Computed values

Compound	Symmetry	System	Method	Remark	E_ads(H) − E_ads(OH) (r²SCAN) [eV]
Zr6Rh7Ga16	Fm-3m	-	DFT-r2SCAN	+0.95 eV on another face	1.43
YTa2N4	Pnma, #62	slab: large	DFT-r2SCAN	-	1.66